Simulation summary

According to PBEsol on HSE06 geometries, H_i-B_In in cubic InP in F-43m (charge 0, spin 1/2, about C3v symmetry, nucleus: P with 1 H at 1.94 Å and 3 In at 2.54 Å, with the most spin) (remark: this charge is never the stable one) has a spin-up minus spin-down electron count in the atom's Voronoi cell of 0.452 electrons. At the DFT-HSE06 level, W_Hf-Mg_Hf in HfO4Zr in Pc (polar orthorhombic phase, Hf and Zr in alternate (001) planes, charge -1, spin 1/2, about C1 symmetry, nucleus: Hf with 7 O at 2.03 to 2.26 Å, 3.81 Å from the atom with the most spin) shows a spin-up minus spin-down electron count in the atom's Voronoi cell of 0.003 electrons and a d contribution to the site's PAW-sphere spin magnetisation of 0.002 electrons.